{"compound": "BaLi2SiS3Se", "space_group": "P1", "method": "SCAN", "remark": "doubtful: it includes the strain energy of another functional's geometry", "formation energy from the elements [eV/atom]": -1.56}
{"compound": "SbB2NAs2", "space_group": "Imm2", "method": "r²SCAN", "formation energy from the elements [eV/atom]": 0.18}
{"compound": "Ru2NiPdSi2", "space_group": "P4/mmm", "method": "SevenNet-l3i5 (machine-learned potential)", "formation energy from the elements [eV/atom]": -0.38}
{"compound": "AuInSSe", "space_group": "P4mm", "method": "PBEsol", "formation energy from the elements [eV/atom]": -0.20}